compound & symmetry & system & theory & remark & result & lab value \\
\hline
LaFCl₂ & P6₃/mmc & +1.6% (0001) biaxial strain & HSE06+D3 & doubtful: two programs disagree under rev-vdW-DF2 & computed direct band gap 5.993 eV & - \\
Nb2Ru3Sn2 & R3m & +1.5% shear strain between [1-100] and [11-20] & HSE06 & - & computed direct band gap 1.376 eV; ΔE vs. the undeformed cell 0.318 meV per atom; shear stress 1.589 GPa & - \\
SrLa₂Te₂F₄ & I4/mmm & +1% uniaxial deformation along [001] & HSE12s & - & computed direct band gap 1.314 eV & - \\
SnGeSeTe & Pm & +1.5% biaxial strain in the (001) plane & GLLB-SC & - & computed direct band gap 1.182 eV & - \\
Mo₂SSeTe₂ & P3m1 & - & evGW@r2SCAN & - & computed direct band gap 1.483 eV & - \\
Y₃AsO₆ & R3̄ & - & r2SCAN+rVV10 & - & computed direct band gap 3.105 eV & - \\
Zn₄O₃S & I4̄2m & +1.6% uniaxial deformation along [110] & B3LYP & - & computed direct band gap 2.615 eV & - \\
KMgBiCl₆ & P312 & 3 GPa & HSE06 & - & computed direct band gap 5.034 eV; harmonic average of the effective mass of holes over crystal directions 2.595 m_e & - \\
C₅H₄N₂O₃Te₂ & P1̄ & - & N12-SX & - & computed direct band gap 2.779 eV & - \\
Na₅BiO₅ & C2/m & - & TASK & - & computed direct band gap 2.201 eV & - \\
Lu2S3 & R-3m & on the lattice of Sc2S3 & PBEsol & - & computed direct band gap 2.092 eV & - \\
paraelectric thiourea (thiocarbamide) & - & - & OFR2 & - & computed direct band gap 3.532 eV & - \\
Rb2NaP & P63/mmc & - & BLYP+D3(BJ) & - & computed direct band gap 0.570 eV & - \\
beryllium telluride (BeTe) & F4̄3m & [110]–[001] shear strain: +2.25% & r2SCANh & - & computed direct band gap 4.343 eV; ΔE vs. the undeformed cell 1.895 meV per atom; shear stress 1.194 GPa & unstrained BeTe (zinc blende, F-43m): smallest direct gap = 4.1 eV (300 K, optical reflection) \\
Na₂TlInBr₄ & Imma & - & LDA & - & computed direct band gap 2.842 eV & - \\
Sn₂S₃Se & C2/m & +2% (001) biaxial strain & HSE06+D3(BJ) & - & computed direct band gap 1.700 eV & - \\